Calculated properties

r²SCAN+rVV10 run on NiSi(010) (bare, space group Pnma, shortest axis b), HfCl4 adsorbed on a full inhibitor layer of aniline (bound by aniline → C6H6N* + H*; 2.7 per nm²), less one molecule per cell,, 1.13 nm² of surface per supercell (remark: the slab has a lower form) finished: shortest Cl–Ni distance between the molecule and the surface (Cl in the molecule, Ni in the surface) = 2.44 Å, shortest Hf–Si distance between the molecule and the surface (Hf in the molecule, Si in the surface) = 2.70 Å, elevation of the precursor's Hf above the highest non-hydrogen atom of the undisturbed layer = -2.0 Å, sum of the Bader net atomic charges over the adsorbed molecule = -0.38 e